Relaxed structures from a DFT study of AlI2 adsorbed on Al-terminated D023-ZrAl3(110)

They can include metastable forms and reference structures, such as a clean host or a free molecule. Learned potentials proposed many of the starting structures, and made any amorphous part.

A slab (Al67I2Zr18), relaxed in rev-vdW-DF2 with the first 48 atoms held:
87
Lattice="12.1265 0 0 -0.2084 12.1247 0 0 0 25" pbc="T T F"
Al 6.063 0 6
Al 0.993 1.01 6
Al 8.05 2.021 6
Al 2.979 3.031 6
Al 10.036 4.042 6
Al 4.966 5.052 6
Al -0.104 6.062 6
Al 6.952 7.073 6
Al 1.882 8.083 6
Al 8.938 9.094 6
Al 3.869 10.104 6
Al 10.925 11.114 6
Al 3.529 0.505 7.417
Zr 10.662 1.439 7.417
Zr 5.437 2.602 7.417
Al 0.444 3.537 7.417
Al 7.502 4.546 7.417
Zr 2.508 5.481 7.417
Zr 9.41 6.644 7.417
Al 4.416 7.579 7.417
Al 11.474 8.588 7.417
Zr 6.481 9.523 7.417
Zr 1.256 10.685 7.417
Al 8.389 11.62 7.417
Al 6.063 0 8.834
Al 0.993 1.01 8.834
Al 8.05 2.021 8.834
Al 2.979 3.031 8.834
Al 10.036 4.042 8.834
Al 4.966 5.052 8.834
Al -0.104 6.062 8.834
Al 6.952 7.073 8.834
Al 1.882 8.083 8.834
Al 8.938 9.094 8.834
Al 3.869 10.104 8.834
Al 10.925 11.114 8.834
Zr 3.451 0.581 10.25
Al 10.584 1.516 10.25
Al 5.515 2.525 10.25
Zr 0.522 3.46 10.25
Zr 7.423 4.623 10.25
Al 2.43 5.558 10.25
Al 9.488 6.567 10.25
Zr 4.495 7.502 10.25
Zr 11.396 8.665 10.25
Al 6.403 9.599 10.25
Al 1.334 10.608 10.25
Zr 8.467 11.543 10.25
Al 8.044 2.023 11.588
Al 10.037 4.045 11.586
Al -0.104 6.058 11.589
Al 1.893 8.079 11.578
Al 3.867 10.119 11.588
Al 5.851 12.12 11.592
Al 1.013 1.028 11.721
Al 2.967 3.017 11.727
Al 4.978 5.061 11.721
Al 6.928 7.05 11.742
Al 8.948 9.098 11.697
Al 10.924 11.113 11.691
Zr 10.656 1.458 13.046
Zr 1.266 10.67 13.043
Zr 5.446 2.594 13.063
Zr 2.495 5.482 13.051
Zr 9.405 6.647 13.066
Zr 6.465 9.544 13.056
Al 4.448 7.528 13.341
Al 3.486 0.537 13.431
Al 0.507 3.473 13.416
Al 7.441 4.594 13.387
Al 11.412 8.652 13.412
Al 8.488 11.546 13.356
Al 6.096 0.037 14.243
Al 8.06 2.023 14.247
Al 10.035 4.052 14.244
Al 12.014 6.058 14.243
Al 1.851 8.064 14.226
Al 3.791 10.076 14.315
Al 1.01 1.017 14.545
Al 10.948 11.132 14.483
Al 2.97 3.015 14.551
Al 4.979 5.083 14.551
Al 6.958 7.034 14.575
Al 8.977 9.059 14.589
Al 6.351 9.658 15.758
I 4.211 9.831 17.28
I 8.461 9.716 17.398

A slab (Al67I2Zr18), relaxed in rev-vdW-DF2 with the first 48 atoms held:
87
Lattice="12.1265 0 0 -0.2084 12.1247 0 0 0 25" pbc="T T F"
Al 6.063 0 6
Al 0.993 1.01 6
Al 8.05 2.021 6
Al 2.979 3.031 6
Al 10.036 4.042 6
Al 4.966 5.052 6
Al -0.104 6.062 6
Al 6.952 7.073 6
Al 1.882 8.083 6
Al 8.938 9.094 6
Al 3.869 10.104 6
Al 10.925 11.114 6
Al 3.529 0.505 7.417
Zr 10.662 1.439 7.417
Zr 5.437 2.602 7.417
Al 0.444 3.537 7.417
Al 7.502 4.546 7.417
Zr 2.508 5.481 7.417
Zr 9.41 6.644 7.417
Al 4.416 7.579 7.417
Al 11.474 8.588 7.417
Zr 6.481 9.523 7.417
Zr 1.256 10.685 7.417
Al 8.389 11.62 7.417
Al 6.063 0 8.834
Al 0.993 1.01 8.834
Al 8.05 2.021 8.834
Al 2.979 3.031 8.834
Al 10.036 4.042 8.834
Al 4.966 5.052 8.834
Al -0.104 6.062 8.834
Al 6.952 7.073 8.834
Al 1.882 8.083 8.834
Al 8.938 9.094 8.834
Al 3.869 10.104 8.834
Al 10.925 11.114 8.834
Zr 3.451 0.581 10.25
Al 10.584 1.516 10.25
Al 5.515 2.525 10.25
Zr 0.522 3.46 10.25
Zr 7.423 4.623 10.25
Al 2.43 5.558 10.25
Al 9.488 6.567 10.25
Zr 4.495 7.502 10.25
Zr 11.396 8.665 10.25
Al 6.403 9.599 10.25
Al 1.334 10.608 10.25
Zr 8.467 11.543 10.25
Al 8.048 2.036 11.587
Al 10.032 4.037 11.593
Al 12.018 6.064 11.588
Al 1.884 8.086 11.586
Al 3.869 10.1 11.588
Al 5.865 12.12 11.577
Al 1.003 1.014 11.696
Al 2.978 3.03 11.691
Al 4.986 5.069 11.72
Al 6.94 7.058 11.727
Al 8.951 9.103 11.722
Al 10.9 11.091 11.741
Zr 5.447 2.586 13.043
Zr 2.503 5.499 13.045
Zr 10.647 1.461 13.056
Zr 9.419 6.635 13.064
Zr 6.468 9.524 13.051
Zr 1.252 10.688 13.066
Al 8.42 11.569 13.341
Al 3.466 0.569 13.411
Al 0.543 3.464 13.354
Al 7.459 4.577 13.429
Al 4.481 7.514 13.415
Al 11.413 8.636 13.388
Al 10.069 4.077 14.245
Al -0.093 6.064 14.246
Al 1.882 8.093 14.244
Al 3.86 10.1 14.243
Al 5.824 12.106 14.225
Al 7.973 1.992 14.315
Al 3.003 3.048 14.486
Al 4.984 5.058 14.544
Al 1.031 0.977 14.587
Al 6.943 7.056 14.552
Al 8.952 9.125 14.551
Al 10.93 11.078 14.572
Al 10.533 1.58 15.757
I 8.387 1.74 17.275
I 0.51 1.619 17.402

A slab (Al67I2Zr18), relaxed in rev-vdW-DF2 with the first 48 atoms held:
87
Lattice="12.1265 0 0 -0.2084 12.1247 0 0 0 25" pbc="T T F"
Al 6.063 0 6
Al 0.993 1.01 6
Al 8.05 2.021 6
Al 2.979 3.031 6
Al 10.036 4.042 6
Al 4.966 5.052 6
Al -0.104 6.062 6
Al 6.952 7.073 6
Al 1.882 8.083 6
Al 8.938 9.094 6
Al 3.869 10.104 6
Al 10.925 11.114 6
Al 3.529 0.505 7.417
Zr 10.662 1.439 7.417
Zr 5.437 2.602 7.417
Al 0.444 3.537 7.417
Al 7.502 4.546 7.417
Zr 2.508 5.481 7.417
Zr 9.41 6.644 7.417
Al 4.416 7.579 7.417
Al 11.474 8.588 7.417
Zr 6.481 9.523 7.417
Zr 1.256 10.685 7.417
Al 8.389 11.62 7.417
Al 6.063 0 8.834
Al 0.993 1.01 8.834
Al 8.05 2.021 8.834
Al 2.979 3.031 8.834
Al 10.036 4.042 8.834
Al 4.966 5.052 8.834
Al -0.104 6.062 8.834
Al 6.952 7.073 8.834
Al 1.882 8.083 8.834
Al 8.938 9.094 8.834
Al 3.869 10.104 8.834
Al 10.925 11.114 8.834
Zr 3.451 0.581 10.25
Al 10.584 1.516 10.25
Al 5.515 2.525 10.25
Zr 0.522 3.46 10.25
Zr 7.423 4.623 10.25
Al 2.43 5.558 10.25
Al 9.488 6.567 10.25
Zr 4.495 7.502 10.25
Zr 11.396 8.665 10.25
Al 6.403 9.599 10.25
Al 1.334 10.608 10.25
Zr 8.467 11.543 10.25
Al 6.078 0.003 11.593
Al 8.046 2.006 11.597
Al 10.029 4.037 11.591
Al -0.103 6.066 11.589
Al 1.879 8.082 11.589
Al 3.872 10.111 11.591
Al 0.99 1.009 11.683
Al 2.964 3.026 11.705
Al 4.97 5.067 11.703
Al 6.954 7.076 11.681
Al 8.954 9.113 11.723
Al 10.905 11.098 11.723
Zr 5.448 2.592 13.04
Zr 9.43 6.639 13.039
Zr 1.261 10.665 13.039
Zr 10.648 1.45 13.059
Zr 2.503 5.486 13.078
Zr 6.47 9.537 13.058
Al 3.447 0.569 13.329
Al 7.435 4.627 13.326
Al 0.498 3.473 13.427
Al 4.482 7.525 13.424
Al 11.413 8.648 13.404
Al 8.424 11.586 13.418
Al -0.103 6.063 14.247
Al 1.881 8.082 14.247
Al 8.092 2.053 14.271
Al 10.032 4.06 14.251
Al 3.85 10.107 14.251
Al 5.823 12.081 14.263
Al 0.987 0.98 14.469
Al 6.985 7.081 14.466
Al 8.957 9.111 14.545
Al 10.907 11.096 14.545
Al 2.96 3.044 14.569
Al 4.949 5.074 14.566
Al 5.518 2.543 15.771
I 3.367 1.895 17.278
I 6.094 4.741 17.261

A slab (Al67I2Zr18), relaxed in rev-vdW-DF2 with the first 48 atoms held:
87
Lattice="12.1265 0 0 -0.2084 12.1247 0 0 0 25" pbc="T T F"
Al 6.063 0 6
Al 0.993 1.01 6
Al 8.05 2.021 6
Al 2.979 3.031 6
Al 10.036 4.042 6
Al 4.966 5.052 6
Al -0.104 6.062 6
Al 6.952 7.073 6
Al 1.882 8.083 6
Al 8.938 9.094 6
Al 3.869 10.104 6
Al 10.925 11.114 6
Al 3.529 0.505 7.417
Zr 10.662 1.439 7.417
Zr 5.437 2.602 7.417
Al 0.444 3.537 7.417
Al 7.502 4.546 7.417
Zr 2.508 5.481 7.417
Zr 9.41 6.644 7.417
Al 4.416 7.579 7.417
Al 11.474 8.588 7.417
Zr 6.481 9.523 7.417
Zr 1.256 10.685 7.417
Al 8.389 11.62 7.417
Al 6.063 0 8.834
Al 0.993 1.01 8.834
Al 8.05 2.021 8.834
Al 2.979 3.031 8.834
Al 10.036 4.042 8.834
Al 4.966 5.052 8.834
Al -0.104 6.062 8.834
Al 6.952 7.073 8.834
Al 1.882 8.083 8.834
Al 8.938 9.094 8.834
Al 3.869 10.104 8.834
Al 10.925 11.114 8.834
Zr 3.451 0.581 10.25
Al 10.584 1.516 10.25
Al 5.515 2.525 10.25
Zr 0.522 3.46 10.25
Zr 7.423 4.623 10.25
Al 2.43 5.558 10.25
Al 9.488 6.567 10.25
Zr 4.495 7.502 10.25
Zr 11.396 8.665 10.25
Al 6.403 9.599 10.25
Al 1.334 10.608 10.25
Zr 8.467 11.543 10.25
Al 8.045 2.014 11.591
Al 10.037 4.038 11.587
Al -0.102 6.059 11.591
Al 1.886 8.082 11.587
Al 3.872 10.116 11.583
Al 5.843 12.122 11.59
Al 1.005 1.027 11.726
Al 2.966 3.02 11.725
Al 4.979 5.058 11.718
Al 8.949 9.097 11.697
Al 10.915 11.107 11.692
Al 6.93 7.048 11.752
Zr 10.654 1.453 13.047
Zr 1.257 10.676 13.049
Zr 5.446 2.59 13.061
Zr 2.499 5.491 13.058
Zr 9.413 6.632 13.058
Zr 6.458 9.546 13.053
Al 7.461 4.556 13.338
Al 8.494 11.538 13.32
Al 3.473 0.564 13.419
Al 0.503 3.484 13.404
Al 4.47 7.496 13.35
Al 11.392 8.672 13.352
Al 6.087 0.04 14.243
Al 10.042 4.04 14.243
Al 12.015 6.07 14.249
Al 1.852 8.075 14.247
Al 3.773 10.113 14.224
Al 8.064 2.006 14.252
Al 2.966 3.025 14.547
Al 1.006 1.038 14.55
Al 4.994 5.059 14.552
Al 6.999 6.933 14.61
Al 8.891 8.974 14.59
Al 10.982 11.176 14.58
Al 6.072 9.386 15.682
I 9.861 10.116 16.899
I 5.468 9.41 18.109

A slab (Al67I2Zr18), relaxed in rev-vdW-DF2 with the first 48 atoms held:
87
Lattice="12.1265 0 0 -0.2084 12.1247 0 0 0 25" pbc="T T F"
Al 6.063 0 6
Al 0.993 1.01 6
Al 8.05 2.021 6
Al 2.979 3.031 6
Al 10.036 4.042 6
Al 4.966 5.052 6
Al -0.104 6.062 6
Al 6.952 7.073 6
Al 1.882 8.083 6
Al 8.938 9.094 6
Al 3.869 10.104 6
Al 10.925 11.114 6
Al 3.529 0.505 7.417
Zr 10.662 1.439 7.417
Zr 5.437 2.602 7.417
Al 0.444 3.537 7.417
Al 7.502 4.546 7.417
Zr 2.508 5.481 7.417
Zr 9.41 6.644 7.417
Al 4.416 7.579 7.417
Al 11.474 8.588 7.417
Zr 6.481 9.523 7.417
Zr 1.256 10.685 7.417
Al 8.389 11.62 7.417
Al 6.063 0 8.834
Al 0.993 1.01 8.834
Al 8.05 2.021 8.834
Al 2.979 3.031 8.834
Al 10.036 4.042 8.834
Al 4.966 5.052 8.834
Al -0.104 6.062 8.834
Al 6.952 7.073 8.834
Al 1.882 8.083 8.834
Al 8.938 9.094 8.834
Al 3.869 10.104 8.834
Al 10.925 11.114 8.834
Zr 3.451 0.581 10.25
Al 10.584 1.516 10.25
Al 5.515 2.525 10.25
Zr 0.522 3.46 10.25
Zr 7.423 4.623 10.25
Al 2.43 5.558 10.25
Al 9.488 6.567 10.25
Zr 4.495 7.502 10.25
Zr 11.396 8.665 10.25
Al 6.403 9.599 10.25
Al 1.334 10.608 10.25
Zr 8.467 11.543 10.25
Al 8.055 2.019 11.588
Al 10.04 4.046 11.594
Al -0.103 6.048 11.587
Al 1.871 8.088 11.578
Al 3.868 10.108 11.589
Al 5.854 12.122 11.586
Al 1.005 1.025 11.727
Al 2.959 3.014 11.721
Al 4.967 5.053 11.69
Al 6.942 7.069 11.697
Al 8.963 9.117 11.742
Al 10.913 11.105 11.721
Zr 5.443 2.584 13.045
Zr 2.498 5.497 13.043
Zr 10.653 1.449 13.064
Zr 9.425 6.622 13.056
Zr 6.485 9.519 13.066
Zr 1.269 10.684 13.051
Al 11.442 8.639 13.342
Al 3.465 0.57 13.416
Al 0.486 3.506 13.43
Al 7.403 4.619 13.354
Al 4.479 7.514 13.412
Al 8.45 11.572 13.388
Al 8.038 2.02 14.246
Al 10.003 4.006 14.246
Al 1.913 8.103 14.225
Al 3.877 10.108 14.243
Al 5.856 12.115 14.244
Al -0.026 6.092 14.314
Al 2.961 3.025 14.545
Al 4.942 5.034 14.482
Al 1.002 1.027 14.552
Al 6.913 7.105 14.589
Al 8.932 9.13 14.575
Al 10.911 11.084 14.551
Al 9.537 6.503 15.759
I 11.682 6.343 17.276
I 7.427 6.454 17.398
